r²SCAN run on lead scandium niobate [P4/mmm] (remark: doubtful) finished: electron effective mass = 0.47 electron masses